Simulation summary

Formula	System	Theory	Remark	Result
adsorbate-free Co (0001) facet	Mo atom (bonded to 8 C, and to 4 Co of the surface) of intact adsorbed Mo(C6H6)2, coverage 1.19 per nm²	r2SCAN ΔSCF on r2SCAN+rVV10 geometries	not checked against measurements; partly dissociated, with a bond stretched by over 18%; about the mean of a spin-split line; less sure for a transition metal in a compound	core-level Mo 3d5/2 binding-energy shift (relative to Mo bonded to 12 C in gaseous Mo(C6H6)2, after adding the adsorbate-free surface's work function) 0.37 eV; initial-state part of the Mo 3d5/2 shift (relative to Mo bonded to 12 C in gaseous Mo(C6H6)2, after adding the adsorbate-free surface's work function) 3.15 eV; final-state (screening) part of the Mo 3d5/2 shift (relative to Mo bonded to 12 C in gaseous Mo(C6H6)2, after adding the adsorbate-free surface's work function) -2.78 eV
hydroxylated wurtzite ZnO(0001), with 5.6 bridging OH per nm²	Mo atom (bonded to 6 C) of intact adsorbed Mo(CO)6, coverage 0.92 per nm²	r2SCAN ΔSCF on r2SCAN+rVV10 geometries	not checked against measurements; the slab has an unscreened polarization field; a bond of the surface opens; less sure for a transition metal in a compound	core-level Mo 3d5/2 binding-energy shift (relative to Mo bonded to 6 C in gaseous hexacarbonylmolybdenum) -3.79 eV; initial-state part of the Mo 3d5/2 shift (relative to Mo bonded to 6 C in gaseous hexacarbonylmolybdenum) -2.61 eV; final-state (screening) part of the Mo 3d5/2 shift (relative to Mo bonded to 6 C in gaseous hexacarbonylmolybdenum) -1.18 eV
hydroxylated α-cristobalite SiO2(101) (single silanols, 4.9 OH/nm²)	Mo atom (in a molecule with no bond to the surface; bonded to 4 N) of intact adsorbed Mo(NMe2)4, coverage 0.61 per nm²	PBEsol ΔSCF on r2SCAN+rVV10 geometries	not checked against measurements; less sure for a transition metal in a compound	core-level Mo 3d5/2 binding-energy shift (relative to Mo bonded to 4 N in gaseous Mo(NMe2)4) 0.19 eV